DFT results

Y2Al25N27 [No. 22] | r2SCAN meta-GGA | ρ: 3.47 g/cm3 | signed distance to the hull of all other phases (positive above): 105 meV per atom | atomization energy per atom: 5.76 eV per atom
ZnGeN2 (zinc germanium nitride) [No. 26] | r2SCAN meta-GGA | ρ: 6.09 g/cm3 | atomization energy per atom: 4.04 eV per atom
Co5Zn8 [No. 217] | r2SCAN meta-GGA | ρ: 8.37 g/cm3 | signed distance to the hull of all other phases (positive above): 72 meV per atom | atomization energy per atom: 2.72 eV per atom | DOS at the Fermi level: 0.36 per eV per atom
Fe(SO4)(OH) (basic ferric sulfate) [No. 2] | r²SCAN+U+rVV10 | ρ: 3.35 g/cm3
Lu3Mg2Ga2TaO12 [No. 88] | r2SCAN meta-GGA | ρ: 7.61 g/cm3 | atomization energy per atom: 6.31 eV per atom
HgZnSi2As4 [No. 121] | r²SCAN+rVV10 | ρ: 5.74 g/cm3 | signed distance to the hull of all other phases (positive above): 90 meV per atom | atomization energy per atom: 3.11 eV per atom | DOS at the Fermi level: 0.00 per eV per atom
Ti2Nb4Cd4Al2C3 [P-3m1] | r²SCAN+rVV10 | ρ: 7.12 g/cm3 | signed distance to the hull of all other phases (positive above): -13 meV per atom | atomization energy per atom: 5.39 eV per atom | DOS at the Fermi level: 0.31 per eV per atom
Mn3Al2Bi [P4/nmm] | r2SCAN meta-GGA | ρ: 6.48 g/cm3 | signed distance to the hull of all other phases (positive above): 115 meV per atom | atomization energy per atom: 3.31 eV per atom | DOS at the Fermi level: 0.65 per eV per atom